With r2SCAN, we obtain for Tl4MnPu3O12 in Im-3m, cubic a Mn magnetic moment of 4.20 μ_B and a Pu magnetic moment of 2.16 μ_B.